## unsupported ultrathin film of rutile-phase TiO<sub>2</sub> (P42/mnm) consisting of 10 cation planes parallel to (001), 2×2 cell, with 4 HCl taken up on each face per 84 Å² cell
one-shot HSE06 on r2SCAN+rVV10 orbitals and geometries results
remark: not checked against measurements; these methods wrongly put other TiO2 phases below rutile
energy relative to the bulk rutile (P42/mnm) phase and free HCl at 0 K: 37.9 meV per cation